DFT results

HSE06 at r²SCAN's lattice gives Si-site Al (AlSi) in beta-Si3N4 (charge -1, Cs symmetry) a mean Al–N distance (defect Al to 4 N neighbours) of 1.831 Å.

DFT-r2SCAN gives an ordered alloy with zinc at a site fraction x = 1/8 on the gallium sublattice of GaAs (No. 216) (neutral Ga7ZnAs8 cell of symmetry F-43m, in shear on (111) along [11-2], other stresses relaxed) a true shear stress at a shear strain of 1.4% of 0.40 GPa, a true shear stress at a shear strain of 3.5% of 0.99 GPa, a true shear stress at a shear strain of 7% of 1.92 GPa, a true shear stress at a shear strain of 10.5% of 2.80 GPa, a true shear stress at a shear strain of 14% of 3.59 GPa and a true shear stress at a shear strain of 17.5% of 4.26 GPa.

DFT-PBEsol gives Mg-substituted wurtzite ZnO (16.7% cation-site substitution) ((0001) film at +1% biaxial strain, one quasi-random Zn40Mg8O48 cell, single domain) (remark: not checked against measurements) an elastic stiffness constant C11 of 197 GPa, an elastic stiffness constant C12 of 115 GPa, an elastic stiffness constant C13 of 102 GPa, an elastic stiffness constant C33 of 183 GPa and an elastic stiffness constant C44 of 40 GPa.

DFT-HSE06 predicts that La-substituted wurtzite Al0.83Sc0.17N (12.5% cation-site substitution) (stress-free, one quasi-random Al34Sc8La6N48 cell) (remark: the same calculation in r2SCAN+rVV10 missed its lab check) has a thickness-extensional coupling factor squared, k_t² of 12.5 %.

PBE0-D3(BJ)/SMD//B3LYP-D4 gives the aqueous cleavage of the Si-Si bond of SiH(OH)-Si on an edge of a ten-atom cage cut from silicon and capped with H, as on a (100) face (a cluster model of silicon) by HF2⁻ (3 further explicit waters, etchant at 1 mol/L, associative path) (remark: this method missed its lab check; the change with temperature is unreliable; the vibrations don't confirm a saddle) a base-10 logarithm of the per-bond Eyring rate in s⁻¹ at 80 °C and an etchant concentration of 1 mol L⁻¹ of 2.3.

DFT-r2SCAN predicts that an extra K atom in amorphous Zn2SiO4 (charge +1, mean over cells' lowest sites) (remark: a learned potential made the glass) has a Bader charge of K of 0.84 e and a total spin magnetic moment of 0 Bohr magnetons.

DFT-r2SCAN predicts that Si migration by the vacancy mechanism in TiAlN2 (I41/amd) (an ordered alloy, on N's site, paired with a vacancy of N) (remark: not checked against measurements) has a binding energy of the solute–vacancy pair (positive values mean binding) of 0.91 eV.

DFT (LDA) gives Zr-doped wurtzite Al0.75Sc0.25N with Zr on 6.25% of cation sites and charge-compensating vacancies on 2.08% of cation sites ((0001) film at -2% biaxial strain, one quasi-random Al32Sc12Zr3N48 cell, single domain) (remark: not checked against measurements) an e33 of 2.55 C m⁻², an e31 of -0.78 C m⁻², an e15 of -0.38 C m⁻² and an effective thin-film piezoelectric coefficient e31,f of -2.30 C m⁻².

r²SCAN+rVV10//rev-vdW-DF2 gives HCl adsorbed on Mo/N-terminated β-Mo2N(001) (remark: the same calculation in rev-vdW-DF2 missed its lab check on binding energies; some starts fell apart, so it may be short-lived) a Gibbs free energy change on adsorption (harmonic) at 200 °C and 10 Pa of 0.45 eV, a Gibbs free energy change on adsorption (harmonic) at 300 °C and 10 Pa of 0.64 eV and a Gibbs free energy change on adsorption (harmonic) at 400 °C and 10 Pa of 0.83 eV.

LAK on r²SCAN geometries predicts that an H atom (neighbours Zn at 1.63 Å (which has 2 O), Zn at 1.64 Å (3 O); nearest O at 2.76 and 2.82 Å) at an O vacancy holding one H (charge 0; as H on metal; the missing O was bonded to 1 Ga and 3 Zn; nearest metals Zn at 1.7 Å, Zn at 2.0 Å, Ga at 2.2 Å, Zn at 2.7 Å and Ga at 3.3 Å) in amorphous Ga-Zn oxide (Ga:Zn = 1:1) (remark: not checked against measurements; a learned potential made the glass; this form is never the stable one in HSE06) has an A_iso(¹H) of 110 MHz, a smallest-magnitude principal value of the ¹H hyperfine tensor of 107 MHz, a ¹H A-tensor principal value (middle by absolute value) of 108 MHz and a largest-magnitude eigenvalue of the ¹H hyperfine matrix of 114 MHz.

DFT-r2SCAN gives interstitial Ta in monoclinic HfO2 (P21/c) (net spin 1 μB at charge 0 and 0 μB at charge -1) (remark: this method missed its lab check) a transition level ε(0/−1) measured from the VBM of 4.22 eV and a transition level ε(0/−1) measured down from the CBM of 0.36 eV.

transition-state theory on rev-vdW-DF2//r²SCAN+rVV10 gives the reaction [O]* + Ru(tmm)(CO)3 → [O]Ru(tmm)(CO)2* + CO (Ru(tmm)(CO)3 = tricarbonyl(trimethylenemethane)ruthenium) at a full inhibitor layer of acetic acid (bound by AcOH → C2H3O* + O* + ½ H2; 3.9 per nm²) on clean Mo(110) (1.54 nm² cell, gas at 10 Pa) (remark: not checked against measurements; from a constrained structure, not a true saddle; the separated products may be too high; the top may be a constrained point on the way into the layer; with estimated vibrations) a log₁₀ of the net reaction rate per surface site (s⁻¹) at 150 °C, side reactions ignored of -14.7, a log₁₀ of the net reaction rate per surface site (s⁻¹) at 250 °C, side reactions ignored of -12.5 and a log₁₀ of the net reaction rate per surface site (s⁻¹) at 350 °C, side reactions ignored of -10.9.